Simulation summary

[harmonic transition-state theory on r²SCAN+rVV10//rev-vdW-DF2] bond cleavage in adsorbed SiCl₂OC(CH₃)(CHC(CH₃)(O)) yielding the adsorbates SiClOC(CH₃)(CHC(CH₃)(O)) and Cl on the Si-terminated (011) facet of the MnP-type phase of RhSi (cell edges b < a < c) (remark: the same calculation in rev-vdW-DF2 missed its lab check on barriers): log10 of the forward rate constant in s⁻¹ (200 °C) = 10.0, log10 of the forward rate constant in s⁻¹ (300 °C) = 10.6, log10 of the forward rate constant in s⁻¹ (400 °C) = 10.9, log10 of the backward rate constant in s⁻¹ (300 °C, per site at unit coverages) = 4.5
[harmonic transition-state theory on RPBE//rev-vdW-DF2] CH₃CH + O → CH₂CH + OH reaction with all species adsorbed on Mo(111): log10 of the forward rate constant in s⁻¹ (200 °C, per site at unit coverages) = 3.1, log10 of the forward rate constant in s⁻¹ (300 °C, per site at unit coverages) = 4.7, log10 of the forward rate constant in s⁻¹ (400 °C, per site at unit coverages) = 5.8, log10 of the backward rate constant in s⁻¹ (300 °C, per site at unit coverages) = 6.2